With r2SCAN, we obtain for cubic Al16Pd7Sc6(111) [Fm-3m] (remark: on the ScAl side of (111), next to Sc) a r²SCAN barrier height ΔE‡ for dissociating adsorbed CH4 of 0.83 eV, a r2SCAN CH4(g) dissociative chemisorption barrier of 0.627 eV and a transition-state energy E_TS for dissociative adsorption of CH4 (r²SCAN) of 0.63 eV.
Calculations on orthorhombic DyGeIr(101) [Pnma] with r2SCAN (remark: on (101), C next to Dy, H to Dy and Ir) yield a r²SCAN barrier height ΔE‡ for dissociating adsorbed CH4 of 0.77 eV, a r2SCAN CH4(g) dissociative chemisorption barrier of 0.527 eV, an E_FS(CH4 dissociation, adjacent fragments, r²SCAN) of -0.54 eV and a transition-state energy E_TS for dissociative adsorption of CH4 (r²SCAN) of 0.53 eV.
Calculations on Cu3Au-type Ir3Ta(111) with r2SCAN (remark: on (111), next to Ir) yield a r²SCAN barrier height ΔE‡ for dissociating adsorbed CH4 of 0.69 eV, a r2SCAN CH4(g) dissociative chemisorption barrier of 0.619 eV and a transition-state energy E_TS for dissociative adsorption of CH4 (r²SCAN) of 0.62 eV.
With r2SCAN, we obtain for orthorhombic CaZn(010) [Cmcm] (remark: on (010), C next to Ca, H to Ca and Zn) a r²SCAN barrier height ΔE‡ for dissociating adsorbed CH4 of 1.25 eV, a r2SCAN CH4(g) dissociative chemisorption barrier of 1.17 eV, an E_FS(CH4 dissociation, adjacent fragments, r²SCAN) of 0.02 eV and a transition-state energy E_TS for dissociative adsorption of CH4 (r²SCAN) of 1.17 eV.
With r2SCAN, we obtain for trigonal CoCuSc2Sn2(10-12) [P3m1] (remark: on the Co side of (10−12), C next to Co and Sc, H to Co) a r²SCAN barrier height ΔE‡ for dissociating adsorbed CH4 of 0.84 eV, a r2SCAN CH4(g) dissociative chemisorption barrier of 0.606 eV and a transition-state energy E_TS for dissociative adsorption of CH4 (r²SCAN) of 0.61 eV.
Calculations on the (111) surface of Bi2Ir2O7 [Fd-3m] with r2SCAN (remark: on the first side of (111), C next to Ir, H to Ir and O) yield a r²SCAN barrier height ΔE‡ for dissociating adsorbed CH4 of 0.86 eV, a r2SCAN CH4(g) dissociative chemisorption barrier of 0.568 eV and a transition-state energy E_TS for dissociative adsorption of CH4 (r²SCAN) of 0.57 eV.
Calculations on hexagonal CuKTe(11-24) [P63/mmc] with r2SCAN (remark: on (11−24), next to Cu) yield a r²SCAN barrier height ΔE‡ for dissociating adsorbed CH4 of 1.69 eV, a r2SCAN CH4(g) dissociative chemisorption barrier of 1.525 eV, an E_FS(CH4 dissociation, adjacent fragments, r²SCAN) of 1.52 eV and a transition-state energy E_TS for dissociative adsorption of CH4 (r²SCAN) of 1.52 eV.
With r2SCAN, we obtain for tetragonal B2Ta3(201) [P4/mbm] (remark: on (201), next to Ta) a r²SCAN barrier height ΔE‡ for dissociating adsorbed CH4 of 0.62 eV, a r2SCAN CH4(g) dissociative chemisorption barrier of 0.445 eV, an E_FS(CH4 dissociation, adjacent fragments, r²SCAN) of -1.74 eV and a transition-state energy E_TS for dissociative adsorption of CH4 (r²SCAN) of 0.45 eV.
Calculations on rhombohedral Ni8Ta5(0001) [R-3m] with r2SCAN (remark: on the first side of (0001), C next to Ta, H to Ni and Ta) yield a r²SCAN barrier height ΔE‡ for dissociating adsorbed CH4 of 0.50 eV, a r2SCAN CH4(g) dissociative chemisorption barrier of 0.248 eV, an E_FS(CH4 dissociation, adjacent fragments, r²SCAN) of -0.57 eV and a transition-state energy E_TS for dissociative adsorption of CH4 (r²SCAN) of 0.25 eV.
Calculations on hexagonal Au2Ca3Pb3(11-21) [P-62m] with r2SCAN (remark: on the Pb side of (11−21), C next to Ca, H to Ca and Pb) yield a r²SCAN barrier height ΔE‡ for dissociating adsorbed CH4 of 1.70 eV, a r2SCAN CH4(g) dissociative chemisorption barrier of 1.533 eV, an E_FS(CH4 dissociation, adjacent fragments, r²SCAN) of 1.34 eV and a transition-state energy E_TS for dissociative adsorption of CH4 (r²SCAN) of 1.53 eV.
With r2SCAN, we obtain for monoclinic Ga2InSb3(010) [Cc] (remark: on (010), C next to Ga, H to Ga and Sb) a r²SCAN barrier height ΔE‡ for dissociating adsorbed CH4 of 1.95 eV, a r2SCAN CH4(g) dissociative chemisorption barrier of 1.863 eV, an E_FS(CH4 dissociation, adjacent fragments, r²SCAN) of 0.83 eV and a transition-state energy E_TS for dissociative adsorption of CH4 (r²SCAN) of 1.86 eV.
Calculations on tetragonal Cs2NiO2(110) [I4/mmm] with r2SCAN (remark: on (110), C next to Cs and Ni, H to Cs, Ni and O) yield a r²SCAN barrier height ΔE‡ for dissociating adsorbed CH4 of 1.67 eV, a r2SCAN CH4(g) dissociative chemisorption barrier of 1.566 eV and a transition-state energy E_TS for dissociative adsorption of CH4 (r²SCAN) of 1.57 eV.